LDA predicts that InAl2As3 [Pmn21] has an orientationally averaged effective hole mass (harmonic average) of 0.332 m_0.
HISS predicts that TiSn [I4/mmm] has a density of states N(E) averaged over approximately EF ± 0.2 eV of 0.727 states/eV per atom and a Fermi velocity averaged over the Fermi surface of 4.209 10⁵ m/s.